Formula & Symmetry & Case & Method & Remark & Result \\
\hline
reaction Ir(MeCp)(cod)* + O* → Ir(cyclo[CCH2CH2CHCHCH2CH2CH])(MeCp)* + OH* on Ir(211) & - & cod: 1,5-cyclooctadiene & harmonic transition-state theory on rev-vdW-DF2 & this method missed its lab check on barriers & log10 of the forward rate constant in s⁻¹ (200 °C, per site at unit coverages) -2.8; log10 of the forward rate constant in s⁻¹ (300 °C, per site at unit coverages) -0.2; log10 of the forward rate constant in s⁻¹ (400 °C, per site at unit coverages) 1.7; log10 of the backward rate constant in s⁻¹ (300 °C, per site at unit coverages) -11.0 \\
clean amorphous InGaZnO$_{4}$ surface & - & C atom (bonded to 3 H and C; one of 2 alike) of intact adsorbed iPrOH, coverage = 0.86/nm2 & r2SCAN ΔSCF on r2SCAN+rVV10 geometries & its lab check passed, but had no case like this; one small patch, and a learned potential made the glass & core-level C 1s binding energy (from the vacuum level of the adsorbate-free surface, calibrated to one measured line) 290.63 eV \\
(0001) face of 4H-SiC with every outermost silicon atom terminated by a single OH & - & etch step (*C)3Si(OH) + HF(g) + H2O(g) → (*C)3SiF + H2O(g) + H2O(g) (HF replacing OH, with H2O as the proton's relay), A$_{cell}$ = 0.98 nm² & HSE06-D3(BJ)//r2SCAN+rVV10 & r2SCAN+rVV10 missed its lab check on barriers; on the hexagonally stacked one of this polytype's two terraces & activation barrier (from the adsorbed state) 1.66 eV; transition-state energy (relative to the separated reactants) 0.71 eV; reverse barrier (from the adsorbed products) 1.83 eV \\
an intermediate of the gas-phase reaction Hf(CH3O)(MeCp)2(CH3) + cyclo[OSiH2OSiH2] → Hf(OSiH2OSiH2OCH3)(MeCp)2(CH3) & - & singlet, with both the old and the new bonds; second reactant: a molecular model of a siloxane ring of two Si; surface modeled: silica & r2SCAN-D4//ωB97X-D3(BJ) & not checked against measurements & enthalpy at 298 K relative to the separated reactants -88.6 kJ/mol \\
α-germanium & - & V$_\text{Ge}$-V$_\text{Ge}$ complex, at the measured lattice, charge -3, spin 1/2, about C1 symmetry, nucleus: Ge with 3 Ge at 2.50 to 2.52 Å, 5.36 Å from the atom with the most spin & r2SCAN on HSE06 geometries & probably depends on the cell's size; sensitive to the k-mesh; the isotropic part lacks core polarization & isotropic ⁷³Ge hyperfine coupling a -61.7 MHz; axial ⁷³Ge hyperfine coupling b (A∥ = a + 2b) -1.35 MHz \\
hybrid organosilica glass (SiCOH) with CH$_{2}$ substituted for one in four bridging oxygens (simulation cell Si$_{32}$C$_{16}$O$_{48}$H$_{32}$) & - & reaction Si-O + HBr → Si-Br + H-O of one molecule with one Si-O bond, for one representative 1.62 Å Si–O bond, attacked Si coordinated by 4 O, leaving O by 2 Si, Si–O–Si angle 144° & transition-state theory on r2SCAN+rVV10 & not checked against measurements; the glass is a bond-switching model; the attacked bond doesn't fully break; no tunnelling or back reaction & log10 of the prefactor in s⁻¹ (including the zero-point term, 900 °C) 12.1 \\
a-Al$_{2}$O$_{3}$ (7.2 OH/nm²) & - & reaction WOCl4 → WOCl3* + Cl* (with one of the surface's O pulled off it and onto the W in the product's settled form), in-plane cell area 1.11 nm² & optB88-vdW//r2SCAN+rVV10 & not checked against measurements; one patch of a glass that a learned potential made; other bonds change too; the slab has a lower form & reaction energy (from the separated reactants to the adsorbed products, with the surface annealed) -2.11 eV \\
a-SiO$_{2}$ (4.1 OH/nm²) & - & tricarbonyl(2,3-dimethylbutadiene)ruthenium adsorbed on a full inhibitor layer of trimethoxy(propyl)silane (bound by Si(nPr)(OMe)3 + H* → SiC5H13O2* + CH4O; 2.8 per nm²), in-plane cell area 1.45 nm² & transition-state theory on HSE06-D3(BJ)//r2SCAN+rVV10 & not checked against measurements; one patch of a glass that a learned potential made; the slab has a lower form; with estimated vibrations & log10 of the rate constant of molecular desorption in s⁻¹ (150 °C) 12.5 \\
the gas-phase dissociative ionization e⁻ + LuOF → LuO⁺ + F + 2 e⁻ & - & - & CCSD(T)//ωB97X-D3(BJ) & not checked against measurements & thermochemical threshold energy at 0 K 12.40 eV \\
Co(acac)3 adsorbed on Co/Si-terminated CoSi(100) & - & acac: acetylacetonate & detailed balance with unit sticking on r2SCAN+rVV10//rev-vdW-DF2 & the same calculation in rev-vdW-DF2 missed its lab check on binding energies; the slab's lower magnetic state isn't used & log10 of the desorption rate constant in s⁻¹ (200 °C) -5.9; log10 of the desorption rate constant in s⁻¹ (300 °C) -1.1; log10 of the desorption rate constant in s⁻¹ (400 °C) 2.2 \\
bare Ru(0001) & - & (1-ethyl-1,4-cyclohexadiene)(ethylbenzene)ruthenium adsorbed on a full inhibitor layer of butylphosphonic acid (bound by BuPO3H2 → PC4H10O3* + ½ H2; 5.7 per nm²), 1.57 nm² cell & optB88-vdW//r2SCAN+rVV10 & not checked against measurements; crowded by its periodic images; the reference layer relaxed to a lower form & molecular adsorption energy (negative if bound) -1.03 eV \\
zinc-blende gallium phosphide & F$\bar{4}$3m, No. 216 & Sb$_\text{Ga}$ defect & DD-RSH-CAM & - & highest stable charge 2 e \\
RhCl(CO)$_{2}$* + Zn* -> Rh(CO)$_{2}$* + ZnCl* on Rh (111) & - & - & harmonic transition-state theory on optB88-vdW//rev-vdW-DF2 & the same calculation in rev-vdW-DF2 missed its lab check on barriers; close to its periodic image, so may depend on the cell's size; a lower path, on which other bonds change too, may exist & log10 of the forward rate constant in s⁻¹ (200 °C, per site at unit coverages) 9.1; log10 of the forward rate constant in s⁻¹ (300 °C, per site at unit coverages) 9.9; log10 of the forward rate constant in s⁻¹ (400 °C, per site at unit coverages) 10.4; log10 of the backward rate constant in s⁻¹ (300 °C, per site at unit coverages) 9.7 \\
CoAl (cobalt aluminide) & Pm$\bar{3}$m, No. 221 & antiphase boundary on (110), nominal translation 1/2[1$\bar{1}$1], laterally offset from the ideal structure, under equibiaxial in-plane tensile strain of 2% & DFT-r2SCAN & this method missed its lab check & fault energy 1229 mJ/m² \\
HF + Al(OH)$_{2}$(OAlF$_{2}$(H$_{2}$O))(H$_{2}$O) → AlF$_{3}$(H$_{2}$O) + Al(OH)$_{3}$(H$_{2}$O) in aqueous solution & - & solutes in molecular (undissociated) form, 1 M in pure water, implicit solvation only & LC-ωPBE-D3(BJ)/SMD//B3LYP-D4 & checked against only a few measurements; the continuum hydrates HF too weakly & Gibbs energy of reaction at 25 °C -12.8 kJ/mol \\
amorphous indium gallium zinc oxide with an atomic ratio of In:Ga:Zn = 2:1:2 & - & Ga atom (bonded to 4 O; to 5 O without the defect; 2.69 Å from the defect) at an O vacancy holding one H (charge -1; as H on metal; the missing O was bonded to 2 In and 2 Zn; nearest metals Zn at 2.0 Å, In at 2.1 Å, In at 2.3 Å, Zn at 2.4 Å and Ga at 2.7 Å) & HSE06 on r2SCAN geometries & such values missed their lab check; a learned potential made the glass; it may ionize in a larger cell; metals trap two of the electrons, and in HSE06 such forms are almost never as stable as charge +1 & quadrupole coupling C_Q of ⁷¹Ga -27.0 MHz \\